First-principles data

HSE06@PBE predicts that BeZn2S3(11-20) (P3m1) (3.7 Å film) has an E_vac − E_VBM of 7.20 eV. GGA-PBE gives CuPt-ordered InAs0.5Sb0.5(11-20) (9.1 Å film) an E_vac − E_VBM of 4.72 eV.